First-principles data

| compound | symmetry | case | functional | remark | frequency at which the cumulative κ_L reaches 50% of its total [THz] | MFP below which phonons contribute 50% of the lattice thermal conductivity [nm] |
|---|---|---|---|---|---|---|
| monoclinic HfO2 | P21/c, no. 14 | hydrogen interstitial defect, charge +1, no free-carrier scattering, 1e20 defects/cm³, 300 K, relaxation-time approximation | HSE06 (partly with r2SCAN force constants) + T-matrix and Boltzmann transport | the same calculation in r2SCAN missed its lab check on dopants that give free carriers; the defect's scattering is probably a little low; the host's anharmonic force constants fit less well than usual | 2.3 | 42 |
| InP | - | phosphorus-site nitrogen, neutral, 1e20 defects/cm³, 300 K, relaxation-time approximation | PBEsol (partly with r2SCAN force constants) + T-matrix and Boltzmann transport | the same calculation in r2SCAN missed its lab check | 1.3 | 560 |
| MgO | - | Mg vacancy, charge -2, no free-carrier scattering, 1e20 defects/cm³, 300 K, relaxation-time approximation | PBEsol (partly with r2SCAN force constants) + T-matrix and Boltzmann transport | the same calculation in r2SCAN missed its lab check on dopants that give free carriers; the defect's scattering is probably a little low; the change in the bonds probably reaches beyond the atoms calculated; a lower structure may have been missed; this charge state may not be the stable one | 5.6 | 30 |
| AlAs | - | aluminum-site zinc, charge -1, no free-carrier scattering, 1e20 defects/cm³, 300 K, relaxation-time approximation | PBEsol (partly with r2SCAN force constants) + T-matrix and Boltzmann transport | the same calculation in r2SCAN missed its lab check on dopants that give free carriers; the defect's scattering is probably a little low | 1.6 | 310 |